DFT results

r²SCAN predicts that an extra Ge atom in hydrogenated amorphous silicon nitride (SiN:H) with 20% H (charge +1, mean over cells' lowest sites) (remark: this method missed its lab check; the glass is a bond-switching model; the guest binds to a flaw of the glass in some cells) has a d_min(Ge–X), X = any neighbouring atom of 1.93 Å.